First-principles data

Formula, Method, Remark, Result
Al(111) (Fm-3m)/V2O5(001) (P21/m), r2SCAN+rVV10 with HSE06 band edges, this method failed a lab check: a barrier's change between two metals on one substrate, electron barrier 0.30 eV; hole barrier 2.53 eV
MoO2(010) (P21/c)/SrZrO3(100) (Pm-3m), r2SCAN+rVV10 with HSE06 band edges, this method failed a lab check: a barrier's change between two metals on one substrate, electron barrier 3.07 eV; hole barrier 1.78 eV
interface between Rh(001) and ZrSiO4(100), r2SCAN+rVV10 with HSE06 band edges, -, electron barrier 2.36 eV
Ni3Al on Si(111), r2SCAN with HSE06 band edges, this method failed its lab check, electron barrier 0.57 eV; hole barrier 0.55 eV